Calculated properties

| crystal | space group | case | theory | E_form [eV] |
|---|---|---|---|---|
| NaAg2SbBr6 | R3, #146 | neutral bromine monovacancy (site 1 of 2), 30-site supercell, all Δμ = 0 relative to the elemental phases | PET-OMat-S+D3(BJ) (machine-learned potential) | 2.70 |